We ran DFT (r2SCAN) on Zr₁₅Ni₁₆Sn₁₄Sb₂ (Fmm2, orthorhombic) and found that its shear elastic modulus is 62 GPa and its E is 161 GPa.
When TbFeSi (P4/nmm, tetragonal) (compare: mixture) is calculated with RPBE (remark: 4f levels left out), the V_RPBE is 18.31 Å3/atom and the RPBE enthalpy of formation ΔH_f at 0 K is -0.587 eV per atom.
When CuAu-type NbIr (112) is calculated with DFT (r2SCAN), the electron work function is 3.9 eV.
We ran DFT (r2SCAN) on Ba₂Al(PO₄)₂(OH) (P2₁/m, monoclinic) and found that its calculated energy band gap is 6.0 eV.
We ran DFT (PBEsol) on La₄IrCu₂Si₃HCl (P3m1, trigonal) (remark: the magnetic order is undecided) and found that its maximum local magnetic moment is 0.09 μ_B, its μ_0M is 0.02 T and its magnitude of the spin polarisation of the Fermi-level density of states is 10 %.
When Cs2Ta2Te3Se3 (P3m1) is calculated with r²SCAN+rVV10, the ρ is 6.18 g/cm3, the energy above the convex hull of competing phases is 35 meV/atom, the cohesive energy per atom is 4.32 eV per atom and the DOS at the Fermi level is 0.24 per eV per atom.
We ran DFT (r2SCAN) on MoOsB4 (Pmma) and found that its compression modulus is 327 GPa.
We ran DFT (r2SCAN) on Li₃ScAl₂C₃ (Imm2, orthorhombic) and found that its calculated energy band gap is 1.2 eV.
We ran hybrid DFT (HSE06) on CaTaSiO4N (C2/c) and found that its calculated direct gap E_g^dir is 2.97 eV.
When defect chalcopyrite ZnAl₂Te₄ (110) is calculated with r²SCAN+rVV10 (remark: may be polar), the surface energy per unit area is 0.6 J/m^2.
When Al16Hf7SiO40 (Pmm2) is calculated with r²SCAN0, the enthalpy of formation is -3.4 eV per atom.
We ran hybrid DFT (HSE06) on B₄As₃P (I-42m, tetragonal) and found that its volume is 13 Å3/atom.
When LuCoC₂ (Amm2, orthorhombic) is calculated with RPA on RPBE's orbitals, for r²SCAN's lowest face, the surface energy in the random phase approximation is 1.84 J/m^2.
We ran r²SCAN+rVV10 on Zr3TiO (Pm-3m) and found that its enthalpy of formation is -1.2 eV per atom.
We ran DFT (r2SCAN) on beta-Ge₃N₄ and found that its calculated direct gap E_g^dir is 2.55 eV.
When ZrSnSe₄ (Cmc2₁, orthorhombic) is calculated with rev-vdW-DF2, the net magnetization is 0.0 Bohr magnetons per atom.
When Hf₃Pb₂C₂ (C2/m, monoclinic) is calculated with DFT (r2SCAN), the enthalpy of formation is -0.7 eV per atom.
When As₄S₆ (Fd-3m, cubic) is calculated with hybrid DFT (HSE06), the calculated energy band gap is 3.0 eV. When As4S6 (amorphous) is measured, the optical gap is 2.4 eV (optical absorption and photoconductivity).
When RbTlCa₆Nb₁₆O₃₂ (P1, triclinic) is calculated with DFT (PBEsol), the compression modulus is 138 GPa.
We ran r²SCAN+rVV10 on CsMgSiTe₃ (P2₁/c, monoclinic) and found that its enthalpy of formation is -0.8 eV per atom.
When ordered TiGa₀.₅Al₀.₅ (Fm-3m, cubic) is calculated with DFT (r2SCAN), the volume is 16 Å3/atom.
When Cd₆ZnSb₂Te₄ (C2, monoclinic) is calculated with r²SCAN+rVV10, the enthalpy of formation is -0.3 eV per atom.
When KBa₂IrO₆ (P2₁/c, monoclinic) is calculated with DFT (r2SCAN), the enthalpy of formation is -1.9 eV per atom.
We ran DFT (r2SCAN) on TlNi₃S₄ (Fmm2, orthorhombic) (remark: the magnetic order is undecided) and found that its net magnetization is 0.1 Bohr magnetons per atom.